Calculated properties

Calculations on C at an interstitial site (C_i) in Si (charge +1, spin 1/2, about C2v symmetry, nucleus: Si with 4 Si at 2.29 to 2.36 Å, 3.39 Å from the atom with the most spin, mean of 2 alike) with HSE06 yield a site spin magnetisation (Voronoi-cell integration) of 0.041 electrons, a PAW-sphere s spin population of the atom of 0.004 electrons, a p-projected spin magnetization within the atom's PAW sphere of 0.018 electrons and a d-orbital spin population in the atom's PAW sphere of 0.001 electrons.